{"formula": "Si dangling bond (backed by three C) with the Si replaced by B, near the interface of Al2O3 on 4H-SiC(0001)", "case": "in the 4H-SiC, 0.9 Å away from interface 1 with Al2O3, Si face (0001)", "xc": "r2SCAN", "remark": "one site in one model; not checked against measurements", "passivation reaction energy (negative if exothermic) exchanging atoms with α-rhombohedral B and Si (Fermi level at mid-gap of 4H-SiC) [eV]": -0.33}